Calculated properties

| crystal | symmetry | system | method | remark | result |
|---|---|---|---|---|---|
| clean GaN(0001) with N adatoms, strained by +1.5% in its plane | - | reaction 2 N (adatoms) → N2(g) (desorption of a group V dimer) at two adatoms in neighbouring hollows (bare N and bare N), not counting the cost of moving one adatom there from the 2×2 pattern, 1.08 nm² cell | rev-vdW-DF2//r²SCAN+rVV10 | not checked against measurements | reaction energy (to the separated products) -0.41 eV |
| wurtzite AlN with Y on 4.17% of the cation sites | - | stress-free, one quasi-random Al46Y2N48 cell, uniform polarization reversal through the layered hexagonal structure | DFT (LDA) | the same calculation in r2SCAN+rVV10 missed its lab check; real films switch at far lower fields | intrinsic coercive field from the path's steepest slope (forward) 26.6 MV/cm; intrinsic coercive field from the path's steepest slope (backward) 26.6 MV/cm |
| c-boron nitride | - | N self-interstitial, charge +1, spin 1, about D2d symmetry, nucleus: B with 4 N at 1.53 to 1.58 Å, 2.51 Å from the atom with the most spin, mean of 4 alike | r²SCAN on HSE06 geometries | in a test radical the isotropic part was over 25% off the all-electron value | isotropic ¹¹B hyperfine coupling a 0.73 MHz; axial ¹¹B hyperfine coupling b (A∥ = a + 2b) 0.87 MHz |
| slab model of the orthorhombic Pca21 ZrO2 (101) surface (free-standing, 8 cation layers) | - | polar axis c, with 3 × (O replaced by NH) on each face per 37 Å² cell, faces named by its polarization as cut | r²SCAN+rVV10 | not checked against measurements; the film left that phase as it relaxed, and what it became depends on the search | change from the bulk in the spacing between cation layers 7 and 8 (counted from the polarization's positive face) -16.6 % |
| amorphous InGaZnO4 with 6.9×10¹⁴ OH/cm² | - | reaction O-SnMe3* + H2O → O-SnMe2(OH)* + CH4 (co-reactant's ligand exchange; following O-H* + SnMe4 → O-SnMe3* + CH4; the grafted Sn is bonded to one O of the surface), 1.16 nm² cell | r²SCAN+rVV10 | one patch of a glass that a learned potential made | H-C distance at the transition state (a bond that the reaction forms) 1.46 Å; Sn-O distance at the transition state (a bond that the reaction forms) 2.15 Å; O-H distance at the transition state (a bond that the reaction breaks) 1.18 Å; Sn-C distance at the transition state (a bond that the reaction breaks) 2.50 Å; lower bound on the transition state's imaginary frequency 1238 cm-1 |
| α-AlF3(01-12) at its fivefold site | - | ligand transfer F* + AlCl3 → Cl* + AlFCl2, which hands Cl to a top Al atom (originally bonded to 5 F), 1.92 nm² cell | ωB97M-V//r²SCAN+rVV10 | not checked against measurements | adsorption energy before reaction (negative if bound) -2.79 eV |
| ZrO2 (polar orthorhombic, No. 29) doped with Y and Nb on 6.25% and 6.25% of the cation sites respectively | - | (001) film at -2% biaxial strain, one quasi-random Zr28Y2Nb2O64 cell, lowest unconstrained path found for polarization reversal in 32 formula units | HSE06 on r²SCAN+rVV10 geometries | not checked against measurements; the path passes a structure below both polar states | switching barrier 32.4 meV per formula unit |
| In-Ga-Zn oxide (amorphous, 3:1:1 metal atomic ratio) | - | O atom (neighbours In at 2.06 Å (which has 5 O), In at 2.09 Å (5 O), In at 2.15 Å (5 O)), defect-free, quenched sample 1 | LAK ΔSCF on r²SCAN geometries | not checked against measurements; a learned potential made the glass | core-level O 1s binding-energy shift (relative to its element's mean in the defect-free film) -0.06 eV |
| stack of amorphous SiO2 on amorphous InGaZnO4 (model 2) | - | interface 2 | TASK | one small model of the interface; the same calculation in HSE06 missed its lab check | valence band offset (VBM of amorphous InGaZnO4 less that of amorphous SiO2) 0.93 eV; conduction band offset (CBM of amorphous SiO2 less that of amorphous InGaZnO4) 5.09 eV |
| ligand-to-surface H transfer converting Ta(CH3CH(CH2)CH3)Br4* to Ta(CH3C(CH2)CH3)Br4* + H* on Al3Ta(110) (Al-terminated) | - | - | r²SCAN+rVV10//rev-vdW-DF2 | the same calculation in rev-vdW-DF2 missed its lab check; the barrier may be too low, as DFT didn't follow the whole path | activation barrier from the adsorbed reactant 1.82 eV |
| B1 magnesia | - | P incorporated on the O sublattice, net spin 0 μB at charge +5 and 1 μB at charge +4 | hybrid DFT (HSE06) | it has rearranged away from the named sites; one charge is never the lowest (negative U); an unsure charge correction; the carrier changes its orbital on the way; one vibration describes it poorly; from an extrapolated curve; such barriers missed their lab check, and real ones can be far lower | classical capture barrier from the configuration-coordinate curves (electron capture at charge +5) 1.88 eV |
| gaseous Se(SH)⁺ | - | triplet, cation of: (sulfanyl)selenium | ωB97X-D3(BJ) | a ground state's spin is unsure | zero-point energy 0.244 eV |
| 2H-molybdenum diselenide | P63/mmc | Br incorporated on the Se sublattice | r²SCAN+rVV10 | - | distance from the Br atom to its nearest neighbour, Mo (charge 0) 2.61 Å; displacement of the Br atom from the lattice site (charge 0) 0.13 Å; distance from the Br atom to its nearest neighbour, Mo (charge -1) 2.67 Å; displacement of the Br atom from the lattice site (charge -1) 0.15 Å |
| neutral Si atom interacting with a neutral Pt atom in vacuum | - | lowest electronic state found, spin-unrestricted | scalar-relativistic r²SCAN | - | net number of unpaired spins (1.2 Å apart) 0.00; net number of unpaired spins (1.3 Å apart) 0.00; net number of unpaired spins (1.4 Å apart) 0.00; net number of unpaired spins (1.5 Å apart) 0.00; net number of unpaired spins (1.6 Å apart) 0.00; net number of unpaired spins (1.8 Å apart) 0.00 |
| AlSb | F-43m | Mg on Al's site, charge -1, no free-carrier scattering, 1e20 defects/cm³ | HSE06 (partly with r²SCAN force constants) + T-matrix and Boltzmann transport | the same calculation in r2SCAN missed its lab check on dopants that give free carriers; the defect's scattering is probably a little low | lattice thermal conductivity at 200 K 51.8 W/(m K); lattice thermal conductivity at 400 K 29.2 W/(m K); lattice thermal conductivity at 600 K 20.0 W/(m K) |
| a 4-atom Ir cluster on monolayer 1T-PtSe2 | - | lowest heaped or upright form | r²SCAN+rVV10 | - | shortest Ir-Ir distance within the cluster 2.46 Å; shortest distance to a surface Se atom 2.40 Å; net Bader charge on the cluster 0.13 e; net Hirshfeld spin moment on the cluster 0.0 μB; adhesion energy against the free cluster frozen in this shape (positive if bound) 6.60 eV |